Calculated properties

## MgMoPd6 (P4/mmm)
PET-OMAD-S (machine-learned potential) results
lowest optical phonon at the zone centre (negative if imaginary): 110.5 cm⁻¹

## Bi2SeO6 (No. 68)
r2SCAN+D4 results
lowest optical phonon at the zone centre (negative if imaginary): 44.05 cm⁻¹
mean electronic relative permittivity: 5.094
long-wavelength refractive index (mean over directions): 2.257